crystal	space group	system	theory	remark	energy of formation [eV]
Sr3Zn8Ga3	P-1	neutral Ga vacancy defect (5-fold site), 28-atom cell, μ_i = μ_i(pure element)	HSE06	doubtful: it includes the strain energy of another functional's geometry	1.10
Cd8S3Se3Te2	Pm	neutral antisite Se on the S sublattice (site 1 of 2), 32-atom cell, μ_i = μ_i(pure element)	PBEsol+D3	doubtful: it includes the strain energy of another functional's geometry	0.20
BaIn2Sb	P4mm	neutral In vacancy defect, 32-atom cell, μ_i = μ_i(pure element)	HSE06	doubtful: it includes the strain energy of another functional's geometry	0.42
Ba2IrAgC	P4/mmm	neutral Ir vacancy defect, 30-atom cell, μ_i = μ_i(pure element)	LDA	doubtful: it includes the strain energy of another functional's geometry	2.78
CsRbCd2P2	P-3m1	neutral antisite Cd on the P sublattice, 24-atom cell, μ_i = μ_i(pure element)	PBEsol	doubtful	1.98
SrMgPt2Sn	I-4m2	neutral Pt vacancy, 25-atom cell, from the pure elements	PET-OMat-S (machine-learned potential)	-	2.01
Nb5Cr	Cmmm	neutral Cr vacancy defect, 24-atom supercell, Cr-rich conditions	PBEsol	-	2.18
YTaAl	P4/nmm	neutral Y vacancy defect, 24-atom cell, μ_i = μ_i(pure element)	r2SCAN+SOC	-	3.63
Ru5Pt7	Cm	neutral Pt vacancy defect (site 1 of 7), 36-atom supercell, Pt-rich conditions	HSE06	doubtful: it includes the strain energy of another functional's geometry	1.81
Hf4InTe8	R-3m	neutral Hf vacancy (site 2 of 2), 26-atom cell, from the pure elements	PBEsol	doubtful	3.85
MgCd3SeTe3	Pmm2	neutral Te vacancy defect (site 1 of 3), 32-atom cell, μ_i = μ_i(pure element)	MS1	doubtful: it includes the strain energy of another functional's geometry	2.66
RbMgIrCl6	P312	neutral H in an interstitial position, 27-atom cell, μ_i = μ_i(pure element)	LDA	doubtful: it includes the strain energy of another functional's geometry	0.63
HfNbTi2O8	Immm	neutral antisite Hf on the Ti sublattice, 36-atom cell, μ_i = μ_i(pure element)	HSE06	doubtful: it includes the strain energy of another functional's geometry	-1.19
TiRh2Al	I4/mmm	neutral Ti vacancy, 32-atom cell, from the pure elements	PBEsol	-	3.04
Zn6SeTe5	Cm	neutral Te vacancy (site 5 of 5), 36-atom cell, from the pure elements	LDA	doubtful: it includes the strain energy of another functional's geometry	3.42
TaPt3Se6Te2	P3m1	neutral antisite Te on the Pt sublattice (site 3 of 3), 36-atom cell, μ_i = μ_i(pure element)	r2SCAN+D3(BJ)	-	1.81
Nb3Ni	Pm-3n	neutral antisite Nb on the Ni sublattice, 32-atom supercell, Ni-rich conditions	PBEsol	-	0.85
Mg4Y5Ag	P4/mmm	neutral Y vacancy defect (site 2 of 3), 40-atom cell, μ_i = μ_i(pure element)	HSE06	doubtful: it includes the strain energy of another functional's geometry	1.87
Co6Ga5Al	Cmmm	neutral Co vacancy (next to 1 Al and 7 Ga), 36-atom cell, from the pure elements	GAM	doubtful: it includes the strain energy of another functional's geometry	1.40
TiCo2NiSi2	Pmn2_1	neutral Co vacancy defect (4-fold site), 24-atom cell, μ_i = μ_i(pure element)	PBEsol	-	1.40
MgAu5As	P4/mmm	neutral Mg vacancy, 28-atom cell, from the pure elements	r2SCAN	doubtful	1.85
MgCuSnS4	Imma	neutral S vacancy defect (next to 1 Cu, 2 Mg and 1 Sn), 28-atom cell, μ_i = μ_i(pure element)	r2SCAN	-	0.16
HfTiSe2Te2	P-3m1	neutral antisite Se on the Te sublattice, 54-atom cell, μ_i = μ_i(pure element)	rVV10	-	-0.82
Ti4Nb3Pd	Pmmm	neutral antisite Ti on the Nb sublattice (8-fold site), 32-atom cell, μ_i = μ_i(pure element)	HSE06	doubtful: it includes the strain energy of another functional's geometry	-0.30
Sr3TiRuO7	I4mm	neutral Sr vacancy (site 1 of 3), 48-atom cell, from the pure elements	PBEsol	doubtful	5.64
Pt4Cu2Al9	P3m1	neutral Al vacancy (site 8 of 9), 45-atom cell, from the pure elements	BEEF-vdW	doubtful: it includes the strain energy of another functional's geometry	1.73
NiIn5	I4/mcm	neutral Ni vacancy, 24-atom cell, In-rich	LDA	doubtful: it includes the strain energy of another functional's geometry	0.38
GeAl2O4	Ama2	neutral Ge vacancy defect, 42-atom cell, μ_i = μ_i(pure element)	r2SCAN	-	4.59
CdZn7SeTe7	P1	neutral Se self-interstitial, 32-atom cell, μ_i = μ_i(pure element)	HSE06	doubtful: it includes the strain energy of another functional's geometry	1.79
1T-PtSe2	P-3m1	neutral O interstitial, 27-atom cell, Se-rich	SevenNet-l3i5 (machine-learned potential)	doubtful: it includes the strain energy of another functional's geometry	0.33
Pb3SnS4	P2_1/m	neutral S vacancy defect (next to 5 Pb and 1 Sn), 32-atom cell, μ_i = μ_i(pure element)	PBEsol	-	2.11
Ca3Au2Zn2Sb4	P-3m1	neutral antisite Sb on the Zn sublattice, 44-atom cell, μ_i = μ_i(pure element)	r2SCAN	-	1.66